compound	case	functional	remark	Xe–Pt bond length to the surface [Å]	z − z(top heavy atom of the adsorbate-free surface) [Å]
Pt(111) (clean surface)	Xe atom (bonded to Pt of the surface) of reacted XeF2 (split into Xe (on Pt) and 2 × F (on Pt)), adsorbed at a surface density of 0.94 × 10¹⁴ per cm²	r²SCAN+rVV10	other products may be lower	2.99	3.0